First-principles data

Q: What does DFT-PBEsol give for a 2D slab of WMoTe₄ (uniaxial strain εxx = -2%, x ∥ shortest lattice vector)?
A: The resulting in-plane strain in the transverse direction is 0.804 %.

Task: estimate the DFT-PBE result for a 2D slab of HfZrS₄ (uniaxially strained in-plane by +2%, normal to a shortest lattice vector).
Answer: resulting in-plane strain in the transverse direction -0.341 %

Q: What does DFT-PBE give for a 2D slab of HgZnCl₄ (uniaxially strained in-plane by +3%, normal to a shortest lattice vector)?
A: The resulting in-plane strain in the transverse direction is -2.830 %.

Task: estimate the DFT-PBE result for a 2D slab of BiSb₅Te₉ (uniaxially strained in-plane by -2%, normal to a shortest lattice vector).
Answer: resulting in-plane strain in the transverse direction 0.525 %

Task: estimate the DFT (r2SCAN) result for a sheet of HfSnS2Se2 (+2% uniaxial strain in its plane, at right angles to a shortest lattice vector).
Answer: resulting in-plane strain in the transverse direction -0.411 %

Task: estimate the DFT (r2SCAN) result for a 2D slab of Mo₂S₃Se (uniaxial strain εxx = +1.5%, x ∥ shortest lattice vector).
Answer: resulting in-plane strain in the transverse direction -0.386 %

Q: What does DFT-PBEsol give for a 2D slab of WMoS₄ (uniaxial strain εxx = +1%, x ∥ shortest lattice vector)?
A: The resulting in-plane strain in the transverse direction is -0.219 %.